Crystal  Space group  System  Functional  Remark  Result
silanol-terminated SiO2 (α-cristobalite, (101) face) with 4.9 single ≡Si–OH sites per nm²  -  C atom (bonded to 3 C and Ga; one of 3 alike) of intact adsorbed Ga(tBu)3, θ = 0.61 nm⁻²  HSE06 ΔSCF on r²SCAN+rVV10 geometries  not checked against measurements  core-level C 1s binding-energy shift (relative to C bonded to 3 C and Ga in gaseous Ga(tBu)3) -0.70 eV
wurtzite AlN  P63mc, #186  Sc-Ca pair (Sc_Al–Ca_Al), charge state -1  r²SCAN  such values missed their lab check, which had only other elements  initial-state Al 2p binding-energy shift from the perfect crystal (one atom 2.7 Å from the defect's centre) -0.75 eV; initial-state Al 2p binding-energy shift from the perfect crystal (one atom 2.8 Å from the defect's centre) -0.74 eV; initial-state Al 2p binding-energy shift from the perfect crystal (one atom 3.8 Å from the defect's centre) -0.21 eV; initial-state Al 2p binding-energy shift from the perfect crystal (one atom 4.1 Å from the defect's centre) -0.44 eV; initial-state Al 2p binding-energy shift from the perfect crystal (mean over 2 atoms 4.4 Å from the defect's centre) -0.33 eV
an O vacancy with added 2 H near the interface of amorphous HfO2 on monolayer WS2  -  1.1 Å into the amorphous HfO2 from interface 1  HSE06+D3(BJ)  one site in one model; a metastable level; this method missed its lab check  transition level above valence band of monolayer WS2 (+1/0) 1.20 eV
amorphous In2O3 (a-In2O3)  -  O atom (bonded to 4 In; 3.26 Å from the defect) at interstitial H (charge -1; as a hydroxyl; nearest metals In at 2.7 Å, In at 2.8 Å, In at 2.9 Å, In at 3.2 Å and In at 3.7 Å)  HSE06 on r²SCAN geometries  such values missed their lab check; a learned potential made the glass; metals trap two of the electrons, and in HSE06 such forms are almost never as stable as charge +1  quadrupole coupling C_Q of ¹⁷O -4.08 MHz
a 2-atom Pt cluster on θ-TaN(0001), with a full layer of NH in the places of the next N  -  lowest form found, unreacted with the surface  RPBE  the same calculation in r2SCAN+rVV10 missed its lab check; another search's cluster is lower in this method; rests on an intact structure that is metastable against reacting with the surface; an idealized termination  binding energy per atom against isolated adatoms (positive if bound) 1.05 eV; energy to detach one atom as an isolated adatom 2.10 eV; energy per atom relative to the bulk metal 2.61 eV; binding energy per atom against free atoms (positive if bound) 2.22 eV
monoclinic ZrO2  -  vacancy-Ta pair (Vac_O–Ta_Zr), most stable geometry for each charge state  r²SCAN  its two charges lie on unlike sites or axes; not checked against measurements  transition level above valence band (+1/0) 3.65 eV; pressure coefficient of the transition level's height above the valence band (+1/0) 6 meV/GPa; pressure coefficient of the transition level's depth below the conduction band (+1/0) -5 meV/GPa
a free-standing (111) film of 4 cation layers cut from polar orthorhombic (Pca21) Hf0.5Zr0.5O2  -  polar axis c, Hf and Zr in alternate planes, with 4 H2O taken up on each face and 1 × (H⁺ taken off on the positive face and H⁺ added on the negative face) per 45 Å² cell  r²SCAN+rVV10  not checked against measurements; some molecules are loosely bound and turn easily; sensitive to the arrangement of H; the k-mesh can miss a band edge  electron affinity (from the bulk band edge, polarization's positive face) 1.72 eV
Al2SbAs  P-4m2  W on Al's site, an ordered alloy  HSE06  -  emission width at 300 K (hole capture at charge 0) 0.26 eV